First-principles data

1. Ti2TaNbC4 (#10): r2SCAN mean Bader atomic volume of titanium 7.9 Å3, mean Bader atomic volume of tantalum 10.6 Å3, mean Bader atomic volume of niobium 10.6 Å3, mean Bader atomic volume of carbon 12.1 Å3
2. Ti5NbC5 (#12): r2SCAN mean Bader atomic volume of titanium 9.8 Å3, mean Bader atomic volume of niobium 10.5 Å3, mean Bader atomic volume of carbon 12.9 Å3
3. CsRb5Cl6 (#12): r2SCAN+rVV10 mean Bader atomic volume of cesium 38.7 Å3, mean Bader atomic volume of rubidium 29.1 Å3, mean Bader atomic volume of chlorine 39.9 Å3
4. Au2NbVS4 (#187): r2SCAN mean Bader atomic volume of gold 22.9 Å3, mean Bader atomic volume of niobium 13.0 Å3, mean Bader atomic volume of vanadium 9.5 Å3, mean Bader atomic volume of sulfur 19.2 Å3
5. CaEuPd4Tl2 (P-6m2): r2SCAN mean Bader atomic volume of calcium 13.5 Å3, mean Bader atomic volume of europium 19.4 Å3, mean Bader atomic volume of palladium 22.3 Å3, mean Bader atomic volume of thallium 24.6 Å3
6. Rb3Ac2ScTe6 (#12): r2SCAN+rVV10 mean Bader atomic volume of rubidium 30.5 Å3, mean Bader atomic volume of scandium 12.7 Å3, mean Bader atomic volume of actinium 27.6 Å3, mean Bader atomic volume of tellurium 53.3 Å3
7. Ti2ZnC MAX phase: r2SCAN mean Bader atomic volume of titanium 10.1 Å3, mean Bader atomic volume of zinc 21.6 Å3, mean Bader atomic volume of carbon 13.0 Å3
8. AgZrGe2O7 (C2): r2SCAN mean Bader atomic volume of silver 16.6 Å3, mean Bader atomic volume of zirconium 10.2 Å3, mean Bader atomic volume of germanium 7.6 Å3, mean Bader atomic volume of oxygen 15.0 Å3
9. PdPt3Cu2 (Fddd): r2SCAN mean Bader atomic volume of palladium 14.7 Å3, mean Bader atomic volume of platinum 16.3 Å3, mean Bader atomic volume of copper 10.6 Å3
10. CaY2Si2S8 (#9): r2SCAN mean Bader atomic volume of calcium 14.5 Å3, mean Bader atomic volume of yttrium 15.1 Å3, mean Bader atomic volume of silicon 5.2 Å3, mean Bader atomic volume of sulfur 29.5 Å3
11. K2TbDySe4 (P2/m): r2SCAN+rVV10 mean Bader atomic volume of potassium 21.1 Å3, mean Bader atomic volume of terbium 17.0 Å3, mean Bader atomic volume of dysprosium 16.6 Å3, mean Bader atomic volume of selenium 38.1 Å3
12. Y3NbPd12 (#123): r2SCAN mean Bader atomic volume of yttrium 13.1 Å3, mean Bader atomic volume of niobium 12.9 Å3, mean Bader atomic volume of palladium 17.8 Å3
13. KSb2 (#12): r2SCAN+rVV10 mean Bader atomic volume of potassium 23.4 Å3, mean Bader atomic volume of antimony 40.9 Å3
14. Ti4Nb3Rh (Pmmm): r2SCAN mean Bader atomic volume of titanium 11.6 Å3, mean Bader atomic volume of niobium 21.3 Å3, mean Bader atomic volume of rhodium 22.5 Å3
15. Sc4ZrGa5 (#123): r2SCAN mean Bader atomic volume of scandium 12.3 Å3, mean Bader atomic volume of zirconium 16.6 Å3, mean Bader atomic volume of gallium 24.0 Å3
16. SrRuGe (#129): r2SCAN+rVV10 mean Bader atomic volume of strontium 21.7 Å3, mean Bader atomic volume of ruthenium 19.9 Å3, mean Bader atomic volume of germanium 26.7 Å3
17. antipolar orthorhombic zirconia: r2SCAN mean Bader atomic volume of zirconium 9.9 Å3, mean Bader atomic volume of oxygen 12.0 Å3
18. FrRb2SiF7 (P4/mbm): r2SCAN mean Bader atomic volume of francium 36.8 Å3, mean Bader atomic volume of rubidium 25.2 Å3, mean Bader atomic volume of silicon 2.3 Å3, mean Bader atomic volume of fluorine 14.9 Å3
19. La2Zn2Ga (C2/m): r2SCAN mean Bader atomic volume of lanthanum 26.0 Å3, mean Bader atomic volume of zinc 23.3 Å3, mean Bader atomic volume of gallium 23.8 Å3
20. PaPtCu (P63/mmc): r2SCAN mean Bader atomic volume of protactinium 19.2 Å3, mean Bader atomic volume of platinum 22.1 Å3, mean Bader atomic volume of copper 13.3 Å3
21. TiRhGa (#189): r2SCAN mean Bader atomic volume of titanium 10.1 Å3, mean Bader atomic volume of rhodium 19.7 Å3, mean Bader atomic volume of gallium 14.6 Å3
22. La2Au4GaSi3 (#115): r2SCAN mean Bader atomic volume of lanthanum 21.5 Å3, mean Bader atomic volume of gold 23.6 Å3, mean Bader atomic volume of gallium 14.9 Å3, mean Bader atomic volume of silicon 15.6 Å3
23. TlV3O8 (P21/m): r2SCAN mean Bader atomic volume of thallium 29.4 Å3, mean Bader atomic volume of vanadium 6.8 Å3, mean Bader atomic volume of oxygen 14.3 Å3
24. Na3LiNp3Se8 (#166): r2SCAN+rVV10 mean Bader atomic volume of sodium 9.6 Å3, mean Bader atomic volume of lithium 4.1 Å3, mean Bader atomic volume of neptunium 20.2 Å3, mean Bader atomic volume of selenium 37.8 Å3
25. YPt2ZnGa (I-4m2): r2SCAN mean Bader atomic volume of yttrium 14.9 Å3, mean Bader atomic volume of platinum 24.8 Å3, mean Bader atomic volume of zinc 12.8 Å3, mean Bader atomic volume of gallium 13.9 Å3
26. CaLa3C (#14): r2SCAN mean Bader atomic volume of calcium 29.0 Å3, mean Bader atomic volume of lanthanum 39.8 Å3, mean Bader atomic volume of carbon 19.1 Å3
27. Mn4Fe2P3 (#38): r2SCAN mean Bader atomic volume of manganese 10.3 Å3, mean Bader atomic volume of iron 10.8 Å3, mean Bader atomic volume of phosphorus 15.8 Å3
28. C14H12CdN8S2 (#15): r2SCAN+rVV10 mean Bader atomic volume of cadmium 15.3 Å3, mean Bader atomic volume of carbon 9.7 Å3, mean Bader atomic volume of nitrogen 15.6 Å3, mean Bader atomic volume of hydrogen 6.2 Å3, mean Bader atomic volume of sulfur 29.6 Å3
29. Fe3Ni (#223): r2SCAN mean Bader atomic volume of iron 11.4 Å3, mean Bader atomic volume of nickel 12.7 Å3
30. MgZnSi2O6 (#15): r2SCAN mean Bader atomic volume of magnesium 4.7 Å3, mean Bader atomic volume of zinc 10.5 Å3, mean Bader atomic volume of silicon 2.8 Å3, mean Bader atomic volume of oxygen 14.7 Å3
31. Ho5Au2Bi (#140): r2SCAN mean Bader atomic volume of holmium 20.0 Å3, mean Bader atomic volume of gold 33.5 Å3, mean Bader atomic volume of bismuth 42.4 Å3
32. BaAgGe2 (Cmcm): r2SCAN mean Bader atomic volume of barium 28.0 Å3, mean Bader atomic volume of silver 25.0 Å3, mean Bader atomic volume of germanium 26.5 Å3